Computed values

Formula & Symmetry & Method & Result \\
\hline
NbVB$_4$ & No. 71 & DFT (r2SCAN) & mean local plus induced spin moment per V atom 0.67 μ_B \\
TiVO$_4$ & No. 8 & r2SCAN+U & mean local plus induced spin moment per V atom 1 μ_B \\
La5AuGe2 & I4/mcm & DFT (r2SCAN) & mean local plus induced spin moment per Ge atom 0.02 μ_B \\
Ag$_2$FeI$_4$ & No. 121 & r2SCAN+U+rVV10 & mean local plus induced spin moment per Fe atom 4 μ_B \\